compound  symmetry  theory  remark  enthalpy of formation [eV atom⁻¹]
AsSeBr  P3m1  r²SCAN+D3(BJ)  -  -0.4
Sr4CaSnS6  C2/m, #12  r2SCAN  -  -2.1
α-BaZrP2O8  C2/m  LDA  doubtful: it includes the strain energy of another functional's geometry  -3.2
ZrRuSi  Pnma, #62  r2SCAN  -  -1.0
MoPtCo  P21/m, #11  PBEsol  -  -0.2
Rh3Co2  Cmmm, #65  PBEsol  -  0.1
ScGaO3  C2/c, #15  SevenNet-l3i5 (machine-learned potential)  -  -2.7
ordered NaBr0.5I0.5  Imma, #74  HSE06  -  -1.6
Fe2InS2  I4/mmm, #139  MS-PBEl  -  -0.1
ordered PtTe0.75Se1.25  Pm, #6  MS-B86bl  doubtful: it includes the strain energy of another functional's geometry  -0.3
Pb4SnSe3Te2  I4mm  PET-OMAD-S (machine-learned potential)  -  -0.4
MnNiSi4  P4/mmm  PBEsol  -  -0.4
AgNCO  Cm, #8  r²SCAN+rVV10  -  -0.3
K2HgGeSe4  I-42m, #121  TPSS  -  -0.7
YAgAl  C2/m, #12  LDA  doubtful: it includes the strain energy of another functional's geometry  -0.5
Sr2PbH8  C2/m, #12  PBEsol  -  0.0
Ta3Co3Cu4  P3m1, #156  r2SCAN  doubtful: it includes the strain energy of another functional's geometry  0.3
MgRh4Al3  I41/amd, #141  PET-MAD-S 1.6 (machine-learned potential)  -  -1.1
WNi8  I4/mmm, #139  r2SCAN  -  0.0
Li3YBi2  P-3m1, #164  SevenNet-0 (machine-learned potential)  -  -0.7
SrZrSb2  R-3m, #166  HSE06  doubtful: it includes the strain energy of another functional's geometry  -1.0
Ni2Pd2Si  Cmmm, #65  r2SCAN  -  -0.3
Pt16BiAs  C2/m, #12  LDA  doubtful: it includes the strain energy of another functional's geometry  0.0
NaCu2LaP2  P-3m1  PBEsol  -  -0.7